First-principles data

monoclinic SnZnAg<sub>2</sub>Se<sub>3</sub>S (Cm) / HSE06+D3 / heat of formation -0.41 eV atom⁻¹
hexagonal Fe<sub>6</sub>Ge<sub>2</sub>Si (P-62m) / r²SCAN / heat of formation -0.08 eV atom⁻¹
Ba7HoCu16O16 (I-42m) / PBEsol / heat of formation -1.37 eV atom⁻¹
tetragonal PZT 50/50 (Pb<sub>2</sub>ZrTiO<sub>6</sub>) (I4mm) / HSE06 / heat of formation -2.44 eV atom⁻¹